Within PBEsol on HSE06 geometries, a Si-for-P substitution in ZB indium phosphide (charge 0, spin 1/2, about Cs symmetry, nucleus: P with 4 In at 2.55 to 2.57 Å, 4.16 Å from the atom with the most spin) (remark: sensitive to the k-mesh) is found to have a site spin magnetisation (Voronoi-cell integration) of 0.023 electrons.
Within r2SCAN on HSE06 geometries, the Ti interstitial in zinc-blende gallium arsenide (charge +2, spin 1, about C3v symmetry, nucleus: Ga with 4 As at 2.38 to 2.56 Å and 1 Ti at 2.66 Å, 2.66 Å from the atom with the most spin, mean of 3 alike) is found to have a site spin magnetisation (Voronoi-cell integration) of 0.025 electrons.